Simulation summary

free-standing (101) slab of tetragonal (P42/nmc) Hf0.5Zr0.5O2 with 6 cation layers, indexed on a 3.6 × 3.6 × 5.2 Å cell, Hf and Zr in alternate planes, with 2 H2O taken up on each face, doped with 1 Sr for Hf and 1 O vacancy per 45 Å² cell, dopants in the second cation layer at the face with the higher vacuum level before doping by LDA on r2SCAN+rVV10 geometries (remark: not checked against measurements; includes a lasting rearrangement of the host) => solution energy (taking up rock-salt SrO and giving off monoclinic HfO2) -0.606 eV per Sr